With DFT (r2SCAN), we obtain for the (100) surface of alpha-CdSO4 [Pmn21] (13.0 Å film) an electron affinity (EA) of 4.30 eV.
With DFT (r2SCAN), we obtain for TiGeO4 [Pmn21, No. 31] (remark: doubtful: it includes the strain energy of another functional's geometry) a formation energy per atom of -2.59 eV/atom.
Calculations on the (001) In surface [Im-3m, No. 229] (5.6 Å film) with LDA+SOC (remark: doubtful: the k-mesh, or the interpolation on it, may be too coarse) yield an average DOS within approximately ±0.2 eV of the Fermi level of 0.588 states/eV per atom.
Calculations on the (100) surface of In5AsSb4 [I-4m2] (4.7 Å film) with DFT (r2SCAN) yield a VBM depth below vacuum of 5.03 eV.
Calculations on NiPt15 [Im-3m, No. 229] with vdW-DF yield an average DOS within approximately ±0.4 eV of the Fermi level of 1.629 states/eV per atom.
Calculations on Si7Ge2C2Sn3 [Cm, No. 8] with DFT-PBE yield an average distance between Ge and its 4 nearest neighbours of 2.368 Å and an average distance between C and its 4 nearest neighbours of 2.111 Å.
Calculations on Tl4Ga4Se2TeS5 [Pm, No. 6] with DFT-PBEsol yield a CBM effective mass of 0.31 m₀.
Calculations on the (0001) hcp Pb surface [P63/mmc, No. 194] (5.8 Å film) with PET-OMAD-S (machine-learned potential) yield a surface energy γ of 0.24 J m-2. Experimentally, Pb (Fm-3m) has a mean surface energy of 0.56 J/m² (generally measured just below melting point).
Calculations on RuNbO4 [Cmmm, No. 65] with DFT-PBEsol yield a bulk modulus B of 258 GPa.
Calculations on a Ni substitutional on Mg in MgIrAl2 [Fm-3m, No. 225] (1 in 8) with DFT (LDA) yield an average DOS within approximately ±0.4 eV of the Fermi level of 0.302 states/eV per atom.
Calculations on the (010) ordered W0.2Mo0.8 surface [Fmmm, No. 69] (8.9 Å film) with DFT-PBE yield an average DOS within approximately ±0.2 eV of the Fermi level of 0.896 states/eV per atom.
With PET-MAD-S 1.6 (machine-learned potential), we obtain for a neutral B interstitial in Rh5PtB6 [R32] (24-atom cell, from the pure elements) a formation enthalpy of 2.70 eV.
With DFT-PBE, we obtain for the (010) ordered Hf0.5Zr0.5H2 surface [C2/m, No. 12] (5.3 Å film) an average DOS within approximately ±0.2 eV of the Fermi level of 0.333 states/eV per atom.
Calculations on the (110) Ta2O5 surface [Cmmm, No. 65] (11.1 Å film) with optB88-vdW (remark: doubtful: it includes the strain energy of another functional's geometry) yield a surface energy γ of 0.83 J m-2.
With DFT-PBEsol, we obtain for the (001) tetragonal scheelite BiVO4 surface [I41/a, No. 88] (11.6 Å film) a mean distance to the closest neighbouring atom of 1.818 Å, an extent of the slab's atomic coordinates along the surface normal of 10.41 Å and a minimum distance between any two atoms of 1.659 Å.
With PET-OMat-S (machine-learned potential), we obtain for La3Pb7 [Cmmm] a cell volume per atom of 31.2 Å3/atom.
With AM05, we obtain for a neutral N vacancy (next to 1 Ge and 2 Si) in GeSi5N8 [I-4] (28-atom cell, from the pure elements) (remark: doubtful: it includes the strain energy of another functional's geometry) a formation enthalpy of 4.25 eV.
With RPBE, we obtain for a neutral Mg vacancy in MgScB4 [Pmmm] (24-atom cell, from the pure elements) (remark: doubtful: it includes the strain energy of another functional's geometry) a formation enthalpy of 2.41 eV.
Calculations on a neutral Au monovacancy in AuCu3 [P-6m2, No. 187] (36-atom cell) with DFT-PBEsol yield an average DOS within approximately ±0.4 eV of the Fermi level of 0.314 states/eV per atom.
Calculations on the (110) surface of zinc-blende AlAs [F-43m] (4.1 Å film) with PET-MAD-S 1.6 (machine-learned potential) yield a surface energy γ of 0.67 J m-2.
Calculations on the (111) face-centered cubic Ag surface (21.5 Å film) with DFT (r2SCAN) yield a work function of 4.37 eV. When it is measured, the work function is 4.5 eV (single crystal, (111) face, 298 K, UPS secondary electron cutoff).
With DFT-PBE, we obtain for a C substitutional on As (site 2 of 3) in ordered AlAs0.75Sb0.25 [R3m, No. 160] (1 in 12) (remark: doubtful) a substitution energy of 1.95 eV.
Calculations on a S substitutional on F in rock-salt LiF (1 in 27) with DFT (r2SCAN) yield a substitution energy of 8.07 eV.
With GW (G0W0@PBE), we obtain for Sc2AlInN4 [Pmm2, No. 25] a calculated Eg of 2.41 eV.
Calculations on WAs2 [C2/m, No. 12] with PET-OMat-S (machine-learned potential) yield a formation energy per atom of -0.06 eV/atom.
Calculations on WMo2ReS8 [Pm] with DFT-PBEsol (remark: doubtful) yield an average DOS within approximately ±0.4 eV of the Fermi level of 0.317 states/eV per atom.
With DFT-PBEsol, we obtain for a neutral S monovacancy in Al2S3 [R-3c, No. 167] (30-atom cell, Al-rich) a formation enthalpy of 2.00 eV.
Calculations on Ti2Si2N4SO [Cm, No. 8] with PBE0 yield a calculated Eg of 3.79 eV.
With PET-OMat-S (machine-learned potential), we obtain for a vanadium substitutional on Mo in MoP2 [P63/mmc, No. 194] (1 in 8) a substitution energy of -0.12 eV.
With PET-OMat-S (machine-learned potential), we obtain for the (010) surface of MgCd3S2Se2 [Cm] (4.2 Å film) a surface energy γ of 0.28 J m-2.
With DFT-PBEsol, we obtain for a (100)-cut slab of Pd2Ni3 (about 7 Å thick ({211} on the underlying cubic axes)) a lattice constant a of 2.625 Å, a unit cell dimension b of 6.340 Å, a mean distance to the closest neighbouring atom of 2.481 Å and a z_max − z_min of the atomic positions of 6.353 Å.
Calculations on ScAlO3 [Cm, No. 8] with hybrid DFT (HSE06) yield a calculated width of the largest electronic gap close to EF of 5.640 eV and a calculated E_gap (HOMO-LUMO) of 5.640 eV.